HfMgN2 (space group R-3m, #166)
functional: DFT (LDA)
remark: doubtful: it includes the strain energy of another functional's geometry
formation energy per atom: -2.0 eV atom⁻¹

AlGa5As2Sb4 (space group Pmm2, #25), neutral point defect As_Ga (site 1 of 5), 24-atom host supercell
functional: DFT-PBEsol
remark: doubtful
total spin magnetic moment of the cell: 0.121 μB
largest on-site spin moment: 0.014 μB

BaMg8Al4 (space group I4/mmm)
functional: DFT-HSE06
near-Fermi-level density of states (DOS, window half-width ≈ 0.4 eV): 0.336 states/eV per atom

Na2InBiI6 (space group R3), neutral Na vacancy (site 2 of 2), 40-atom cell, from the pure elements
functional: TM
remark: doubtful: it includes the strain energy of another functional's geometry
E_f: 2.7 eV

Mo4TaTi (space group Cmmm, #65)
functional: DFT-r2SCAN
formation energy per atom: -0.2 eV atom⁻¹

Au3Sb2 (0 1 0) surface (space group Pbam, #55), slab thickness = 4.2 Å
functional: MVS
remark: doubtful
near-Fermi-level density of states (DOS, window half-width ≈ 0.2 eV): 0.319 states/eV per atom

NbZr5B3C2 (space group C2/m, #12)
functional: DFT-PBEsol
formation energy per atom: -0.6 eV atom⁻¹

Ga4NP2As (space group P-4m2, #115), neutral point defect Ga_As, 32-atom host supercell
functional: DFT-PBEsol
remark: doubtful: the moment doesn't fit the electron count, so bands are partly filled on this k-mesh
total spin magnetic moment of the cell: 0.653 μB
largest on-site spin moment: 0.079 μB

ZnCd6S7 (space group I-4m2, #119), neutral point defect Zn_Cd (site 1 of 3), 28-atom host supercell
functional: DFT (LDA)
computed widest DOS gap near the Fermi level E_F: 0.871 eV
computed energy of the lowest unoccupied state relative to the highest occupied state: 0.871 eV

CrWMo7 (space group Fmm2, #42)
functional: DFT-r2SCAN
near-Fermi-level density of states (DOS, window half-width ≈ 0.4 eV): 0.606 states/eV per atom
excess enthalpy over a mechanical mixture of I4/mmm Mo8Cr and I4/mmm W8Cr: -0.580 meV/atom

ordered CdSe0.8Te0.2 (space group I-4, #82)
functional: PET-OMat-S (machine-learned potential)
Hill shear modulus: 15.04 GPa
VRH-averaged elastic modulus E: 40.28 GPa
elastic stiffness coefficient c11: 58.17 GPa
elastic stiffness coefficient c12: 31.11 GPa
elastic stiffness coefficient c13: 35.87 GPa
elastic stiffness coefficient c33: 53.85 GPa

AgPt2 (space group P3, #143)
functional: MGGAC
near-Fermi-level density of states (DOS, window half-width ≈ 0.4 eV): 0.717 states/eV per atom